[HSE] Tl2CdGeTe4 (100) surface in I-42m, top layer 2 Te, then Tl2CdGe, from the bulk band edges: E_vac − E_CBM = 4.65 eV
[r²SCAN] SrNi2Sb2 (101) surface in I4/mmm, top layer a half layer of Sr, then Ni: specific surface energy = 0.81 J/m2
[r²SCAN] Mn2VAl (111) surface in Fm-3m, top layer a half layer of Mn, then V: work function φ = 3.87 eV
[r²SCAN] Y3Au2 (100) surface in P4/mbm, top layer a half layer of Y, then Au: vertical relaxation of surface yttrium (negative towards the centre of the slab) = -0.18 angstrom